Crystal	System	Theory	Remark	Result
amorphous InGaZnO4 of low density (5.24 g/cm³)	O atom (neighbours Zn at 1.93 Å (which has 4 O), In at 2.10 Å (6 O), Zn at 2.11 Å (5 O), In at 2.16 Å (5 O)), defect-free, quenched sample 2, 1 eV broadening, energy scale calibrated to ZnO's measured peak	LAK with a full core hole on r2SCAN geometries	not checked against measurements; a learned potential made the glass	X-ray absorption cross-section σ at O K-edge peak 1 of 2 0.98 Mb; cross section at the 2nd of 2 maxima in the O K-edge NEXAFS 0.87 Mb
amorphous indium zinc oxide with an atomic In:Zn ratio of 1:1	O atom (neighbours Zn at 1.98 Å (which has 4 O), In at 2.05 Å (5 O), In at 2.16 Å (6 O)), quenched structure 2, no defects, broadening of 1 eV, energy axis shifted so the ZnO peak matches experiment	LAK with a full core hole on r2SCAN geometries	not checked against measurements; a learned potential made the glass	X-ray absorption cross-section σ at O K-edge peak 1 of 3 0.93 Mb; cross section at the 2nd of 3 maxima in the O K-edge NEXAFS 0.92 Mb; O K-edge NEXAFS cross section at the 3rd of 3 maxima 0.35 Mb